Computed values

At the HISS level, tetragonal Ca4Mg(110) [I4/m, tetragonal] (13.6 Å film) (remark: doubtful: it includes the strain energy of another functional's geometry) shows a surface energy of 0.50 J/m^2.